Computed values

1. Ir1 Pd3 (space group P-6m2), under 2 GPa pressure: DFT-LDA total DOS at the Fermi energy 1.758 states/eV per atom
2. C1 Hf1 Si1 Sn1 (space group P3m1), constrained to the GeSiCSn lattice: DFT (PBE) total DOS at the Fermi energy 0.667 states/eV per atom
3. GeSb (space group F-43m): DFT (PBE) total DOS at the Fermi energy 1.150 states/eV per atom, Fermi-surface average of vF 4.363 10⁵ m/s
4. hexagonal silver oxide (space group P-3m1), +2% uniaxial deformation along [11-20]: DFT (PBE) total DOS at the Fermi energy 0.683 states/eV per atom, Fermi-surface average of vF 3.524 10⁵ m/s, strain energy Es 0.666 meV per atom, tension-positive uniaxial stress 0.822 GPa
5. In1 La2 O6 Ti1 (space group P4/mmm): DFT (PBEsol) total DOS at the Fermi energy 0.509 states/eV per atom
6. Ir3 Ru1 Sn4 (space group R3): DFT (PBEsol) total DOS at the Fermi energy 0.747 states/eV per atom
7. Hf1 Si2 Ta1 (space group R-3m): DFT (PBE) total DOS at the Fermi energy 0.598 states/eV per atom, Fermi-surface average of vF 5.292 10⁵ m/s
8. Ni2AgSn (space group Fm-3m), +1.6% biaxial strain in the (111) plane: DFT (PBE) total DOS at the Fermi energy 0.603 states/eV per atom, Fermi-surface average of vF 5.930 10⁵ m/s, strain energy Es 5.450 meV per atom, mean biaxial stress (tension positive) 3.687 GPa
9. Lu2 O6 Sc1 Ti1 (space group I4/m): r2SCAN meta-GGA total DOS at the Fermi energy 0.443 states/eV per atom, spin polarisation of the electronic states near the Fermi level 87.49 %, largest local spin magnetic moment μ_spin 0.500 Bohr magnetons
10. In1 N2 Ti1 (space group P4/mmm): DFT (PBEsol) total DOS at the Fermi energy 0.430 states/eV per atom, Fermi-surface average of vF 4.482 10⁵ m/s, arithmetic mean of the Voigt and Reuss shear moduli 106.8 GPa, VRH Young's modulus 275.0 GPa, elastic modulus C11 413.6 GPa, elastic modulus C12 126.4 GPa
11. TaZn2 (space group Fd-3m): DFT (PBE) total DOS at the Fermi energy 0.389 states/eV per atom
12. Ca1 Si2 Zr1 (space group Amm2): DFT (PBE) total DOS at the Fermi energy 0.470 states/eV per atom, Fermi-surface average of vF 4.107 10⁵ m/s
13. Al1 B1 Sb2 (space group P3m1): DFT (PBEsol) total DOS at the Fermi energy 0.086 states/eV per atom
14. Bi1 O6 P1 Pb2 (space group P4/mmm): DFT (PBE) total DOS at the Fermi energy 0.149 states/eV per atom
15. Ge1 Mo1 Si1 (space group I4mm): DFT-LDA total DOS at the Fermi energy 0.095 states/eV per atom
16. Cu1 Sb2 Tl1 Zn1 (space group Pmmm): r2SCAN meta-GGA (remark: doubtful) total DOS at the Fermi energy 0.471 states/eV per atom
17. HfNbN2 (space group Pmmn): DFT (PBE) total DOS at the Fermi energy 0.298 states/eV per atom
18. Re1 S2 Se2 W1 (space group P3m1): r2SCAN+rVV10 total DOS at the Fermi energy 0.523 states/eV per atom
19. B1 indium nitride, under +2.25% shear between [110] and [001]: PW91 total DOS at the Fermi energy 0.012 states/eV per atom, strain energy Es 2.389 meV per atom, shear component of the stress tensor 2.620 GPa
20. Lu1 V1 (space group R-3m): DFT (PBEsol) (remark: not the ground state) total DOS at the Fermi energy 1.488 states/eV per atom, Fermi-surface average of vF 2.792 10⁵ m/s, spin polarisation of the electronic states near the Fermi level 26.93 %, largest local spin magnetic moment μ_spin 1.530 Bohr magnetons
21. Mn1 Sb2 W1 (space group P-3m1), under 4.5 GPa pressure: DFT (PBE) (remark: doubtful: the k-mesh, or the interpolation on it, may be too coarse) total DOS at the Fermi energy 0.774 states/eV per atom, Fermi-surface average of vF 3.063 10⁵ m/s, spin polarisation of the electronic states near the Fermi level -40.52 %
22. Al4 Mg3 (space group C2/m), +2% biaxial strain parallel to (001): DFT-LDA total DOS at the Fermi energy 0.402 states/eV per atom, strain energy Es 3.995 meV per atom, mean biaxial stress (tension positive) 1.543 GPa
23. Bi1 P1 Si1 Zn1 (space group R3m), under 2 GPa pressure: AM05 (remark: doubtful: the k-mesh, or the interpolation on it, may be too coarse) total DOS at the Fermi energy 0.600 states/eV per atom, Fermi-surface average of vF 5.914 10⁵ m/s
24. C1 Ge3 Si4 (space group P-43m), -1.5% uniaxial deformation along [111], cell otherwise fixed: MS2 total DOS at the Fermi energy 0.028 states/eV per atom
25. Pb1 Sn9 (space group C2), under 4 GPa pressure: DFT (PBEsol) total DOS at the Fermi energy 0.415 states/eV per atom
26. Si2CGe (space group R3m): DFT (PBE) total DOS at the Fermi energy 0.214 states/eV per atom, Fermi-surface average of vF 6.868 10⁵ m/s
27. body-centered cubic arsenic, under 0.5 GPa pressure: WC total DOS at the Fermi energy 0.512 states/eV per atom, Fermi-surface average of vF 14.75 10⁵ m/s
28. MnS (space group P63/mmc), at 6 GPa: DFT-LDA total DOS at the Fermi energy 0.330 states/eV per atom, largest local spin magnetic moment μ_spin 2.916 Bohr magnetons; vs experimental value: MnS (α, Fm-3m) at ambient pressure: ordered moment = 5 μB (for Mn, 4.2 K)
29. ordered NiP0.5As0.5 (space group C2/m), under 6 GPa pressure: DFT (PBE) total DOS at the Fermi energy 0.421 states/eV per atom
30. HfZrCSe (space group R3m), -1.2% biaxial strain in the (0001) plane: WC (remark: doubtful: the smearing may have much effect on the result) total DOS at the Fermi energy 0.284 states/eV per atom
31. ordered Ge0.25Sn0.375Si0.375 (space group R3m): DFT (PBE) total DOS at the Fermi energy 0.037 states/eV per atom
32. Ge1 Ta1 (space group P63/mmc), under 4.5 GPa pressure: PBEsol+SOC total DOS at the Fermi energy 0.442 states/eV per atom